DFT results

In6PAs3Sb2 (space group P3m1), neutral As vacancy (site 1 of 3), 36-atom cell by DFT (r2SCAN) -> density of electronic states g(E) within roughly 0.4 eV on either side of the Fermi level 0.390 states/eV per atom
Hf5ZrTiN7 (space group No. 160), Bi_Hf center (site 5 of 5), 6.67% Bi-doped by DFT (LDA) -> density of electronic states g(E) within roughly 0.4 eV on either side of the Fermi level 0.322 states/eV per atom
cadmium(II) oxide (CdO) (space group No. 225) by LDA+SOC -> density of electronic states g(E) within roughly 0.4 eV on either side of the Fermi level 0.310 states/eV per atom
TaW3Si8 (space group No. 123), C_i⁰ center, cell size N_atoms = 24 by DFT-PBEsol -> density of electronic states g(E) within roughly 0.4 eV on either side of the Fermi level 0.257 states/eV per atom
TiNbRu4Al2 (space group No. 166), Sn_Nb center, 1 out of 4 by DFT-PBE -> density of electronic states g(E) within roughly 0.4 eV on either side of the Fermi level 0.490 states/eV per atom
Zr2TiMoSi4 (space group No. 6) by DFT-PBE -> density of electronic states g(E) within roughly 0.4 eV on either side of the Fermi level 0.568 states/eV per atom
CoCuInSb (space group No. 31) by DFT (r2SCAN) -> density of electronic states g(E) within roughly 0.4 eV on either side of the Fermi level 0.559 states/eV per atom
niobium disulphide (NbS2), 2D slab by DFT-PBEsol -> density of electronic states g(E) within roughly 0.4 eV on either side of the Fermi level 0.498 states/eV per atom, mean in-plane stiffness (2D Young's modulus) 86.55 N/m